Calculated properties

crystal; symmetry; case; method; result
tetragonal Pb₂SnCl₆; #136; -; r2SCAN shifted to the HSE06 gap with spin–orbit coupling; "theoretical offset of the absorption onset above the band gap 0.21 eV; direct optical absorption onset E_onset at 10 μm⁻¹ 3.20 eV; optical absorption coefficient for vertical transitions at a wavelength of 589 nm 0.00 per μm; photovoltaic efficiency limit of a 0.5 μm film from direct optical transitions 5.5 %"
half-Heusler ZrNiSb; -; -; DFT-r2SCAN; "interband part of Im ε(ω) at a photon energy of 3 eV 18; interband part of Im ε(ω) at a photon energy of 5 eV 13"
ZnSn(SO4)3; R3c; 119Sn Mössbauer spectrum; DFT-r2SCAN; "isomer shift at Sn nuclei (CaSnO₃ or SnO₂ standard) -0.29 mm/s; Sn Mössbauer ΔE_Q -0.06 mm/s; Sn-site V_zz 0.77 ×10²¹ V/m²; (V_xx − V_yy)/V_zz at the Sn site 0.00"
NaSr3Gd(PO4)3F; P-3; -; DFT-r2SCAN; "m* of holes parallel to the (001) plane 16 m_e; effective hole mass along the crystallographic c axis 10 m_e"